DFT results

| Crystal | Space group | Functional | max. atomic moment [μB] | Spontaneous magnetization [T] | FM stabilisation energy against the most favourable competing order [meV per magnetic atom] |
|---|---|---|---|---|---|
| Mn2I3Cl | C2 | r²SCAN+U | 4.33 | 0.00 | -32 |